[r²SCAN] BiAlO3 (Pnma): lattice constant a = 5.380 Å, lattice constant b = 7.547 Å, lattice constant c = 5.329 Å, density = 8.716 g/cm³, mean distance to the nearest neighbour = 2.012 Å, shortest distance between two atoms = 1.917 Å; vs measured: BiAlO3 (perovskite, R3c): density 8.201 g/cm³ (from unit-cell volume)
[r²SCAN] Y₂Ni₂Te(112̄0) surface (P6̄m2), film 6.0 angstroms in thickness: work function = 3.7 eV
[r²SCAN] Pt₂AuZn₇(112̄0) surface (P3m1), film 6.4 angstroms in thickness (remark: doubtful): density of states within about 0.2 eV of the Fermi level = 0.388 states/eV per atom
[PBEsol+SOC] MnFe2Al3 (P4/mmm), (101) surface, 5.4 Å film: work function = 4.3 eV
[PET-OMat-S (machine-learned potential)] ZrTi2Fe2Cu (I4mm): volume = 14 Å³ per atom
[SevenNet-0 (machine-learned potential)] ordered NbTe₀.₅Se₂.₅ (Pm) (remark: doubtful: it includes the strain energy of another functional's geometry): energy of mixing from NbTe3 and NbSe3 in the P21/m structure = 0.552 meV/atom
[HLE17] NiAl₂, (100) thin film, ~8 Å thick ({100} of the parent tetragonal lattice): calculated band gap = 0.0 eV
[HSEsol] calcium zirconate (CaZrO₃) (R3c), (112̄0) facet, film 5.6 angstroms in thickness: calculated smallest direct gap = 4.885 eV
[LDA] D019 Ti₃In (P6₃/mmc): density of states within about 0.4 eV of the Fermi level = 1.320 states/eV per atom
[r²SCAN] Ti₈C₄O₃ (C2/m): density of states within about 0.4 eV of the Fermi level = 0.410 states/eV per atom
[LDA] Sc4In3N7 (Immm), neutral Sc vacancy (site 1 of 2), 28-atom cell, from the pure elements (remark: doubtful: it includes the strain energy of another functional's geometry): formation energy = 9.7 eV
[r²SCAN] ordered GaP₀.₂₅As₀.₇₅ (P4̄m2), P-site S, site fraction 1/4: lattice constant a = 3.997 Å, lattice constant c = 11.17 Å, mean distance from the doped site to its 4 nearest neighbours = 2.464 Å, change in volume per atom = 0.980 %